orthorhombic LiAuNb (Cmme, No. 67) by hybrid DFT (HSE06) => volume 16.9 Å³ per atom
monoclinic AlGa2Te3 (C2/m, No. 12), +2.4% uniaxial strain along [010], other dimensions held by PET-OMat-S+D3(BJ) (machine-learned potential) => energy relative to the unstrained cell 3.730 meV/atom, uniaxial stress, positive in tension 1.609 GPa
trigonal Al2Cu2Ru (P3m1, No. 156) by hybrid DFT (HSE06) => volume 14.6 Å³ per atom
tetragonal GaIn2P2Sb (I-4m2, No. 119) by DFT (PBEsol) => formation energy -0.14 eV per atom